crystal, symmetry, system, theory, remark, result
"amorphous multicomponent oxide with In, Ga and Zn cations in a mole ratio of 4:2:3", -, "O atom (neighbours Ga at 1.83 Å (which has 4 O), Zn at 1.88 Å (4 O), In at 2.02 Å (5 O)), non-defective cell, melt-quench realization 2, spectrum broadened by 1 eV, photon energies calibrated using the experimental ZnO peak", r²SCAN with a full core hole, such values missed their lab check; a learned potential made the glass, O K-edge XANES onset energy at σ = 0.25 Mb 532.00 eV; spectral centroid Ec of the oxygen K-edge absorption in the range 528 to 548 eV 538.84 eV; photon energy of the 1st of 2 absorption maxima at the oxygen K edge 536.3 eV; O K-edge NEXAFS peak energy (2nd peak out of 2) 545.0 eV
dissociation step *CHNCH₂CH₂N → *NCH₂CH₂N + *CH on the (110) facet of NiAl terminated by both Al and Ni, -, -, harmonic transition-state theory on optB88-vdW//rev-vdW-DF2, the same calculation in rev-vdW-DF2 missed its lab check on barriers, "log10(k1/s⁻¹), forward step, T = 200 °C 2.5; log10(k1/s⁻¹), forward step, T = 300 °C 4.4; log10(k1/s⁻¹), forward step, T = 400 °C 5.8; log10 of the reverse rate constant in s⁻¹ at 300 °C, per site at unit coverages 2.0"
LuPtAs, P6₃/mmc, -, r²SCAN, -, length of lattice vector a 4.234 Å; lattice parameter c 14.892 Å
(0001) surface of β-Si₃N₄ with NH₂ and NH coverages of 6.0 and 6.0 nm⁻², -, "C atom (in C4H15HfN4; bonded to 3 H and N; one of 4 alike) of the adsorbed product of the step N-Hf(NMe2)3* + N2H4 → N-Hf(NMe2)2(NHNH2)* + HNMe2 (earlier: Hf(NMe2)4 binds at N-H and loses NMe2 as HNMe2), surface coverage 0.67 nm⁻²", r²SCAN ΔSCF on r²SCAN+rVV10 geometries, "its lab check passed, but had no case like this; the product may have lower forms", "C 1s BE (vs. E_vac of the adsorbate-free surface, one-point calibration to experiment) 289.23 eV"
chd adsorbed on Ru(0001) precovered with 9.8 O per nm², -, "1.02 nm² cell, chd: 1,3-cyclohexadiene", r²SCAN+rVV10//rev-vdW-DF2, "the same calculation in rev-vdW-DF2 missed its lab check on clean surfaces; the layer rearranges into a higher form than its reference, and a lower one may exist", "surface binding energy of the adsorbate, Eb (negative if bound) -1.85 eV; adsorption energy difference from the bare surface (positive if weaker) 1.03 eV"
CCCC adsorbate on Mo(321), -, -, r²SCAN+rVV10//rev-vdW-DF2, the same calculation in rev-vdW-DF2 missed its lab check, energy of formation from CH₄(g) and H₂(g) 4.87 eV
monoclinic HfO₂, -, "Fe at the Hf position (Fe_Hf), total magnetization (μB): 6 for q = +2, 5 for q = +1", HSE06, the same atoms are lower as another defect; the spin is unsure; the host also self-traps holes; such energies were too low in their lab check, E_abs for hole photoemission to the valence band from q = +2 (vertical) 1.48 eV
low-density a-InGaZnO₄ (ρ = 4.75 g/cm³), -, "Ga atom (bonded to 5 O; to 4 O without the defect; 2.75 Å from the defect) at an O vacancy (charge +2; the missing O was bonded to 1 In and 2 Ga; nearest metals In at 2.0 Å, Ga at 2.7 Å, Ga at 3.0 Å, Ga at 3.2 Å and Ga at 3.7 Å)", HSE06 on r²SCAN geometries, such values missed their lab check; a learned potential made the glass; includes a lasting rearrangement of the glass, gallium-71 quadrupolar coupling C_Q -15.6 MHz
reaction Ti(N(CH3)2)2Cl2* + SiH3* → Ti(N(CH3)2)2Cl* + SiH3Cl* on Si-terminated C54-TiSi2(111), -, -, harmonic transition-state theory on rev-vdW-DF2, this method missed its lab check on barriers, "log10 of the forward rate constant in s⁻¹ at 200 °C, per site at unit coverages 0.7; log10 of the forward rate constant in s⁻¹ at 300 °C, per site at unit coverages 2.7; log10 of the forward rate constant in s⁻¹ at 400 °C, per site at unit coverages 4.2"
H at an interstitial site in amorphous In-Ga-Zn oxide (In:Ga:Zn = 3:1:1 at. ratio), -, "168-atom supercell, sample 8", r²SCAN, a learned potential made the glass; not checked against measurements; the RPA puts such levels lower in energy; the trap may ionise in a larger cell, "(+1/-1) charge transition level below the conduction band minimum, between the most stable site of each charge state -1.11 eV"
the aqueous cleavage of the In-O bond of In(OH)2(H2O)-OSi(OH)3 (a cluster model of a silicate of In) by F⁻, -, "3 further explicit waters, etchant at 1 mol/L, a path on which the metal first binds the new group", ωB97M-V/SMD//B3LYP-D4, "this method missed its lab check; the metal has fewer neighbors than in many solids, so may react far more easily than its film; the metal may hold too few waters; ωB97M-V's barriers on metals are below measured ones; forms with a further bridge, which can be much lower, were left out", "Δ‡G at 25 °C (greatest increase from the reactants or any preceding local minimum) 38.6 kJ mol⁻¹; log₁₀(k_TST/s⁻¹) per bond (25 °C, [etchant] = 1 M) 6.0"
ordered inverse spinel Zn₂SnO₄, P4₁22, "C at the Zn position (C_Zn), Wyckoff 4a site with 6 O neighbours, mean distance 2.13 Å, chemical potentials set to the elemental phases", r²SCAN with HSE06 band edges, a lower state may be missing; not checked against measurements, formation energy (EF = Eg/2) 2.10 eV; preferred defect charge q with the electron chemical potential at mid-gap 2 e
pristine W(110), -, "reaction MoCl5 → MoCl4* + Cl* at a full inhibitor layer of CF3COOH (bound by CF3COOH → C2OF3* + O* + ½ H2; 3.4 per nm²), 1.48 nm² periodic slab model", optB88-vdW//r²SCAN+rVV10, "not checked against measurements; from a constrained structure, not a true saddle", "saddle-point energy relative to the isolated reactants -0.64 eV; ΔETS = ETS(with inhibitor) − ETS(without inhibitor), best site on each surface 5.35 eV"
the gas-phase dissociative ionization e⁻ + TeH(NCO) → TeH⁺ + NCO + 2 e⁻, -, -, B2GP-PLYP-D3(BJ)//ωB97X-D3(BJ), not checked against measurements, minimum energy thermochemically required for the reaction at 0 K 11.48 eV
zincblende GaSb, F-43m, "Ru at the Ga position (Ru_Ga), atoms exchanged with reservoirs of the pure elements", HSE06, an unsure finite-size correction; a hybrid suits this metal reservoir poorly; not checked against measurements, formation energy (EF = Eg/2) 1.89 eV; preferred defect charge q with the electron chemical potential at mid-gap 0.00 e; defect formation energy of the +1 charge state for EF at the valence band edge 1.72 eV; defect formation energy of the 0 charge state for EF at the valence band edge 1.89 eV
aqueous cleavage of the Si-O bond of SiF3-OAs(OH)2 (a cluster model of arsenic-doped oxide) by HF with H3O⁺, -, "3 additional explicit water molecules, 1 M preassociated etchant, associative pathway", ωB97M-V/C-PCM//B3LYP-D4, this method missed its lab check, "Gibbs free energy of the third intermediate (adduct) relative to the separated reactants at 25 °C 18.4 kJ mol⁻¹; ΔG_TS4 relative to the sum of the isolated reactants (Si-O scission, T = 25 °C) 34.6 kJ mol⁻¹; free energy of the product complex with respect to the isolated reactants at 25 °C 21.6 kJ mol⁻¹"
alpha-Al₂O₃, -, "C at the O position adjacent to Ge at the Al position (C_O–Ge_Al), charge -1, atom: Al with 1 C at 1.86 Å and 5 O at 1.88 to 2.06 Å, 1.9 Å from the defect", r²SCAN ΔSCF, "such values missed their lab check, which had only other elements", ΔEB(Al 2p) relative to the perfect crystal -1.68 eV; initial-state contribution to the Al 2p core-level shift relative to the perfect crystal -1.42 eV; screening contribution to the Al 2p binding-energy shift with respect to the pristine crystal -0.26 eV
gas-phase reaction AlH2(CH3) → AlH + CH4, -, -, r²SCAN-D4//PBE0-D3(BJ), the same calculation in ωB97M-V missed its lab check on main-group barriers, enthalpy of activation at 298 K for a single step 286.0 kJ mol⁻¹
4H-SiC, -, "N at the C position adjacent to an O interstitial defect (N_C–Oᵢ), 4H polytype, charge -1, Cs symmetry, atom: the defect's O, with 3 Si as neighbours", r²SCAN, further local modes may be missing, "largest wavenumber from the one-atom partial Hessian (rest of the lattice frozen) 871 1/cm; single-atom vibrational frequency along the axis of intermediate stiffness with all other atoms frozen 708 1/cm; ν̃_E (softest axis, all other atoms fixed) 463 1/cm"
SiI₄(ads) on NiSi₂(111) with Si termination, -, -, rev-vdW-DF2, an adsorbate has partly split, minimum adsorbate–surface I–Si distance 2.63 Å; maximum I-Si bond length within the adsorbate 3.04 Å
ML SnS₂/ML Ga₂S₃ vdW heterostructure (Ga₂S₃ in the polar α-In₂Se₃ phase), -, "1×1-on-1×1 heterostructure, misfit strain in the polar layer, its tetrahedral side in contact, its dipole directed toward SnS₂", optB86b-vdW, not checked against measurements, binding energy per area between adjacent layers 19.61 meV/Å²; distance from the top atomic plane of the lower layer to the bottom atomic plane of the upper layer 3.010 Å; electrostatic potential step ΔV (upper minus lower vacuum) 1.288 V
"MeOH adsorbed on hydroxylated monoclinic ZrO2(-111), with 4.5 bridging OH per nm²", -, "coverage 0.75 per nm², intact", RPA@PBEsol//r²SCAN+rVV10, not checked against measurements; a bond of the surface opens, "adsorption energy, negative when adsorption is favourable -1.16 eV"
the gas-phase reaction vtms → SiH(CH3)3 + C2H2, -, "vtms: vinyltrimethylsilane, SiC5H12", r²SCAN+rVV10//PBE0-D3(BJ), the same calculation in ωB97M-V missed its lab check on main-group barriers, enthalpy of activation at 298 K for a single step 355.4 kJ mol⁻¹
"amorphous multicomponent oxide with In, Ga and Zn cations in a mole ratio of 2:1:2", -, "O atom (bonded to 2 Ga and 1 Zn; 3.00 Å from the defect) at an O vacancy holding one H (charge +1; as H on metal; the missing O was bonded to 1 In, 1 Ga and 2 Zn; nearest metals Zn at 2.0 Å, Zn at 2.0 Å, Ga at 2.2 Å, In at 2.9 Å and Zn at 3.1 Å)", r²SCAN, such values missed their lab check; a learned potential made the glass; includes a lasting rearrangement of the glass, NQCC C_Q for ¹⁷O 5.55 MHz; quadrupole asymmetry parameter η 0.35